rev-vdW-DF2 run on atomic P on the Si-terminated hexagonal MoSi2(10-11) surface, lowest-energy site at a coverage of 1.4 P/nm² finished: P vibrational frequency (lowest of three modes, frozen lattice) = 158 cm-1, P vibrational frequency (second highest of three modes, frozen lattice) = 227 cm-1, P vibrational frequency (highest of three modes, frozen lattice) = 300 cm-1